| Crystal | Symmetry | Method | Remark | Formation enthalpy [eV per atom] |
|---|---|---|---|---|
| Sc4Ti2MgZnN2 | I4/mmm | MACE-MPA-0 (machine-learned potential) | - | -0.85 |
| Hf2TiRh | P4/mmm | r2SCAN-L | - | -0.43 |
| MgCdSi2As4 | I-4 | r2SCAN+rVV10 | doubtful: it includes the strain energy of another functional's geometry | -0.29 |
| NbRh3Ga2 | P4/mmm | SevenNet-0 (machine-learned potential) | - | -0.64 |
| ordered Sn0.1Ge0.1Si0.8 | R3m | PET-MAD-S 1.6 (machine-learned potential) | - | 0.07 |
| YSc2Rh3Ni6 | C2/m | PBEsol | - | -0.40 |
| BaSrAg2As2 | P-3m1 | r2SCAN | - | -0.94 |
| Sn3Zn2SeSTe3 | Cm | PBEsol | - | -0.30 |